DFT results

When defect complex of an oxygen vacancy and an added hydrogen atom near the a-HfO₂/a-In₂O₃ heterointerface (in the amorphous HfO₂, 2.0 Å away from interface 1) is calculated with hybrid DFT (HSE06) (remark: one site in one model; one charge is only metastable; the passivant doesn't stay bonded at the defect; this method missed its lab check), the transition level above valence band of amorphous In2O3 (+3/+1) is 3.03 eV.